Simulation summary

Crystal, Symmetry, Method, Result
CuC10N3H9Cl2, C2, r²SCAN+rVV10, hole effective mass at 14° from [101] 2.9 m0; hole effective mass along b 9.6 m0; m_h* (30° from c) 27 m0
Pa(SO4)2F, P-3m1, r²SCAN, ΔE_f -2.2 eV per atom
SrPdAl3, Cmcm, r²SCAN, N(E_F) 0.28 per eV per atom
PbOsCl6, C2/c, r²SCAN+rVV10, calculated bandgap 0.6 eV